1. vanadium substituting for W next to a vacancy of Se in an isolated, free-standing 2H-WSe2 monolayer: HSE06 hybrid DFT (remark: a hybrid suits the metal reservoir poorly; not checked against measurements) formation energy when neutral (from bcc V, bcc W and solid Se) 2.61 eV
2. reduced-density amorphous InGaZnO4 (ρ = 5.53 g cm⁻³), Ga atom (bonded to 4 O; 3.50 Å from the defect) at an O vacancy holding two H (charge 0; as two H on metals; the missing O was bonded to 1 In and 2 Ga; nearest metals Ga at 1.6 Å, In at 2.2 Å, Ga at 2.5 Å, Zn at 2.9 Å and Ga at 3.6 Å): LAK on r2SCAN geometries (remark: such values missed their lab check; a learned potential made the glass) ⁷¹Ga quadrupolar coupling constant C_Q 12.3 MHz
3. a-SiO2 slab with 4.1 surface OH per nm², reaction O-H* + CoCp2 → O-Co(C5H5)* + CpH (CoCp2 = bis(cyclopentadienyl)cobalt) at a full inhibitor layer of acetic acid (bound by AcOH + OH* → C2H3O2* + H2O; 3.4 per nm²), less one molecule per cell,, simulation cell cross-section 1.45 nm²: r2SCAN+rVV10 (remark: not checked against measurements; its electronic state is in doubt; one patch of a glass that a learned potential made; the slab has a lower form) reaction energy to the fully separated products, referenced to the separated reactants 0.62 eV
4. hexagonal CW (P-6m2), vacancy-assisted lithium migration, substitutional on the W site, paired with V_W: r2SCAN meta-GGA Bader charge on Li at the saddle point 0.86 e, local magnetic moment on Li in the transition state 0.0 Bohr magnetons, relaxation volume at the saddle point -0.4 Å3, closest Li-C contact in the saddle-point configuration 2.24 angstrom, closest Li-W contact in the saddle-point configuration 2.79 angstrom
5. amorphous In-Zn oxide (In:Zn = 1:1), O atom (bonded to 4 In at 2.17 to 2.32 Å), defect-free, quenched sample 2: HSE06 on r2SCAN geometries (remark: such values missed their lab check; a learned potential made the glass) ¹⁷O quadrupolar coupling constant C_Q -0.77 MHz
6. pseudomorphic vanadium on TiN(111) with a complete oxygen monolayer in the next nitrogen sites: r2SCAN+rVV10 lower principal lattice-mismatch strain referenced to the film material's bcc (110) plane (positive in tension) 0.4 %, higher principal coherency strain in the film, against its own bcc (110) (positive if tensile) 23.0 %, pseudomorphic biaxial strain against an fcc (111) layer at unchanged atomic volume (positive if stretched) 12.7 %
7. Ta (Im-3m), in compression along [100], other stresses relaxed: DFT (PBEsol) (remark: not checked against measurements; the functionals may not fail in the same way) ideal strength in compression (first peak of true stress vs. strain) 32.5 GPa, compressive strain (L0 − L)/L0 at the stress peak 17.5 %
8. N-terminated rock-salt TiN(111) / MnP-type NiSi(010) junction, sequence from the lowest layer up, 15:4 near-coincidence of surface cells, strains within 3%, 6° rotation between one crystal's close-packed rows and the next's: DFT (PBEsol) (remark: the same calculation in r2SCAN missed its lab check; an idealized interface) work of adhesion per unit area for NiSi atop TiN 2.88 J/m²
9. pristine TiN(100), reaction MoCl5 → MoCl4* + Cl* at a full inhibitor layer of ethanol (bound by EtOH → C2H5O* + ½ H2; 6.7 per nm²), less one molecule per cell,, 1.78 nm² surface unit cell, gas-phase pressure of 10 Pa: transition-state theory on rev-vdW-DF2//r2SCAN+rVV10 (remark: not checked against measurements; a product has no bond to the surface, and might desorb; from a constrained structure, not a true saddle; its electronic state is in doubt; the product can fall back, so it assumes a further step that takes 1 s; with estimated vibrations) log10 of the site-normalized net reaction rate in s⁻¹ at 250 °C, with competing channels neglected -3.2, log10 of the site-normalized net reaction rate in s⁻¹ at 400 °C, with competing channels neglected -3.2, log10 of the site-normalized net reaction rate in s⁻¹ at 550 °C, with competing channels neglected -5.2
10. Hf on Ga's site with added H near the interface of amorphous Al2O3 on amorphous InGaZnO4, 3.8 Å into the amorphous InGaZnO4 from interface 1: HSE06 hybrid DFT (remark: one site in one model; includes a wider rearrangement of the stack; not checked against measurements) binding energy with respect to atomic H (positive = exothermic binding) at EF = EV of amorphous InGaZnO4 5.59 eV, binding energy of H relative to a free H atom (positive if bound), Fermi level at midgap of amorphous InGaZnO4 4.28 eV, dissociation energy for release of a free H atom, EF = E_CBM of a-InGaZnO4 2.96 eV
11. amorphous oxide with a metal composition of In:Ga:Zn = 1:3:6, Ga atom (bonded to 4 O; 3.28 Å from the defect) at an O vacancy holding one H (charge -1; as H on metal; the missing O was bonded to 1 Ga and 2 Zn; nearest metals Ga at 1.5 Å, Zn at 1.7 Å, Zn at 1.8 Å, Zn at 2.7 Å and Ga at 3.3 Å): LAK on r2SCAN geometries (remark: such values missed their lab check; a learned potential made the glass; metals trap two of the electrons, and in HSE06 such forms are almost never as stable as charge +1) ⁷¹Ga quadrupolar coupling constant C_Q 26.3 MHz
12. elementary step HCOOH* + Cl* ⟶ HCOO* + HCl* on Cl-precovered Rh(111) at 6.0 Cl per nm², cell cross-section 1.01 nm^2: harmonic transition-state theory on RPBE//rev-vdW-DF2 common logarithm of the rate constant of the forward reaction in s⁻¹ per site, at 200 °C and unit coverages 2.6, common logarithm of the rate constant of the forward reaction in s⁻¹ per site, at 300 °C and unit coverages 4.3, common logarithm of the rate constant of the forward reaction in s⁻¹ per site, at 400 °C and unit coverages 5.6, log10 of the backward rate constant in site⁻¹ s⁻¹ at 300 °C and unit coverages 8.3
13. intermediate formed when ScBr3 undergoes gas-phase ligand exchange with BH3 to yield ScHBr2 and BH2Br, total spin 0, having both the existing and the new bonds: ωB97X-D3(BJ) Sc-Br bond length (bond that breaks during the reaction) 2.55 angstrom, bond order (Mayer) of the Sc–Br bond broken on going from reactants to products 0.63, B-H bond length (bond that breaks during the reaction) 1.23 angstrom, bond order (Mayer) of the B–H bond broken on going from reactants to products 0.77, Sc-H bond distance (bond that forms during the reaction) 2.14 angstrom, Mayer bond order of the Sc–H bond formed in the reaction 0.20
14. CHCHCHCHCH adspecies on the Si termination of NbSi2(10-12): r2SCAN+rVV10//rev-vdW-DF2 (remark: the same calculation in rev-vdW-DF2 missed its lab check) formation energy relative to CH4(g) and H2(g) 5.46 eV
15. aqueous half-reaction [Cu(NH2OH)2(H2O)4]²⁺ + e⁻ ⇌ [Cu(NH2OH)2(H2O)]⁺ + 3 H2O, ligand, in any protonation state: hydroxylamine: PBE0-D3(BJ)/SMD//B3LYP-D4 with no outer waters and a literature proton hydration energy (remark: the same calculation in ωB97M-V/SMD missed its lab check; the method's mean absolute error on like measurements is 0.38 V) standard potential E° vs. SHE 0.57 V
16. a single Al adatom on bare θ-TaN(0001), ending in Ta: RPBE (remark: the same calculation in r2SCAN+rVV10 missed its lab check on metal adatoms) energy of adsorption from the free atom (negative for stable adsorption) -3.454 eV
17. Ir(111), with a quarter layer of O in fcc hollows (2×2), surface Ir atom (bonded to 9 Ir, and to S of the adsorbate; 1.2 Å below the adsorbate-free surface's top heavy atom) beside intact adsorbed COS, coverage 0.98 per nm²: r2SCAN on r2SCAN+rVV10 geometries (remark: at best metastable, as a reacted form is lower) Ir Bader charge (ground state) 0.03 e, final-state Bader charge of Ir, including the core-hole charge -0.14 e
18. unsupported w-ZnO(0001) film (P6_3mc, 5 cation layers), bare, faces named by its polarization as cut: r2SCAN+rVV10 (remark: not checked against measurements; the film left that phase as it relaxed, and what it became depends on the search) slab energy in excess of the bulk crystal divided by the total area of both surfaces 1.629 J/m², ΔE vs. bulk WZ (P63mc) 367.6 meV per cation, E_vac(P+ face) − E_vac(P− face) -0.02 eV
19. wurtzite AlN co-doped with Zn (25% of cation sites) and Si (25% of cation sites), stress-free, single Al24Zn12Si12N48 special quasirandom structure, collective polarization reversal through the hexagonal-BN-like intermediate: r2SCAN+rVV10 (remark: this method missed its lab check; real films switch at far lower fields) Ec (intrinsic, max. path slope, forward) 46.0 MV/cm, intrinsic switching field from the maximum slope of the energy path, backward 44.2 MV/cm
20. clean Ru(0001), reaction butanal → C4H7O* + H* (by C-H scission), simulation cell cross-section 1.01 nm²: rev-vdW-DF2//r2SCAN+rVV10 (remark: r2SCAN+rVV10 missed its lab check on barriers) activation barrier from the adsorbed state 0.15 eV, apparent barrier (transition state vs. separated reactants) -1.21 eV
21. cubic Al (Fm-3m), Rh replacing Al at the coherent twin interface with (111) twin plane: r2SCAN (VASP) Bader charge on Rh at the site closest to the fault plane -2.8 e, d_min(Rh–Al) at the site closest to the fault plane 2.760 angstrom, distance of the Rh atom from its nominal position when occupying the site nearest the fault plane 0.00 angstrom, Bader charge on Rh in the bulk-like region far from the fault -2.8 e, smallest rhodium–aluminum separation well away from the fault 2.752 angstrom, off-site shift Δr(Rh) at a site remote from the fault 0.00 angstrom
22. β-Si3N4(0001) with 6.0 NH2 and 6.0 NH per nm², C atom (in C6H19HfN4; bonded to 3 H and N; one of 2 alike) of the adsorbed product of the step N-Hf(NEtMe)3* + N2H4 → N-Hf(NEtMe)2(NHNH2)* + HNEtMe (earlier: Hf(NEtMe)4 binds at N-H and loses NEtMe as HNEtMe), coverage 0.67 per nm²: r2SCAN+rVV10 (remark: the product may have lower forms) min. C-H bond distance 1.09 angstrom, longest C–H bond length 1.10 angstrom, C-N bond distance 1.44 angstrom, Δz above the uppermost heavy atom of the adsorbate-free surface 4.4 angstrom
23. SiC (F-43m), in shear on (111) along [-1-12], other stresses relaxed: r2SCAN meta-GGA Cauchy shear stress at 1.4% shear strain 2.37 GPa, Cauchy shear stress at 3.5% shear strain 6.15 GPa, Cauchy shear stress at 7% shear strain 12.9 GPa, Cauchy shear stress at 10.5% shear strain 20.1 GPa, Cauchy shear stress at 14% shear strain 27.5 GPa, Cauchy shear stress at 17.5% shear strain 35.0 GPa
24. zinc-blende AsGa, interstitial sodium (Na_i) diffusion, path: the lowest for long-range travel, charge +1: HSE06 hybrid DFT activation energy for migration 0.99 eV
25. unsupported (001) slab of rutile GeO2 (space group P42/mnm) containing 6 cation layers, before adsorption: PBEsol on r2SCAN+rVV10 geometries (remark: not checked against measurements) specific surface energy (mean of both faces) 2.08 J/m², energy above the bulk P42/mnm rutile phase 840.1 meV per cation, absolute electrostatic potential energy difference between the vacuum regions on either side of the slab 0.00 eV
26. orthorhombic AlHf (Cmcm), site-exchange disorder, LRO parameter 0.00, ordered = 1, random = 0: LDA on PBEsol geometries (remark: the lattice partly rebuilt itself on relaxing; a cell changed shape, which a film might not allow) N(EF) 0.68 states/(eV atom), excess energy per atom over the defect-free crystal 0.186 eV atom⁻¹
27. lead-doped tetragonal Hf0.5Zr0.5O2 (space group P42/nmc) with Pb on 3.12% of its cation sites and compensating vacancies on 1.56% of its O sites, fully relaxed, single Zr16Hf15PbO63 SQS: r2SCAN+rVV10 effective coordination number of lead 5.7, mean bond length at Pb sites 2.396 angstrom, effective coordination number of hafnium 6.4, mean bond length at Hf sites 2.130 angstrom, effective coordination number of zirconium 6.5, mean bond length at Zr sites 2.149 angstrom
28. gas-phase reaction Ga(NiPr2)3 → Ga(NHiPr)(NiPr2)2 + propene: PBE0-D3(BJ) (remark: not checked against measurements) one-step enthalpy of the transition state relative to the reactants at 298 K 259.9 kJ/mol, ΔS^‡ for one step at 298 K, 1 bar -2 J/(mol K)
29. isolated F⁰–Lu⁰ atom pair, lowest electronic state found, unrestricted calculation: scalar-relativistic r2SCAN ⟨S^2⟩ at 0.5 Å separation 1.01, ⟨S^2⟩ at 0.6 Å separation 1.01, ⟨S^2⟩ at 0.7 Å separation 1.01, ⟨S^2⟩ at 0.8 Å separation 2.01, ⟨S^2⟩ at 0.9 Å separation 2.01, ⟨S^2⟩ at 1 Å separation 0.00
30. Ge on Ga's site with added H near the interface of amorphous HfO2 on amorphous InGa3Zn2O8, 3.3 Å into the amorphous InGa3Zn2O8 from interface 1: r2SCAN meta-GGA (remark: one site in one model; shallow levels aren't counted; includes a wider rearrangement of the stack) stable charge state across the a-InGa3Zn2O8 band gap 2 e
31. 2×1 reconstruction of the clean Si(001) surface, reaction SiHCl3(g) → SiCl3* + H* (dissociative adsorption) at neighbouring atoms of two dimers in one row (bare Ge and bare Ge), periodic surface cell, 2.36 nm²: r2SCAN+rVV10 (remark: this method missed its lab check on barriers; a state with two lone dangling bonds may have a lower, spin-polarized form) activation energy from the adsorbed state 0.45 eV, apparent activation energy (TS relative to the separated reactants) 0.01 eV, reverse barrier height Eb,rev 1.77 eV, effective energy barrier (largest climb from any state to any later state on the path) 0.45 eV
32. indium interstitial in amorphous Al3O3N, total cell charge +2, mean over cells of the lowest-energy site: r2SCAN meta-GGA (remark: a learned potential made the glass) electrons lost by In according to Bader charge analysis 1.29 e, total magnetic moment 1 Bohr magnetons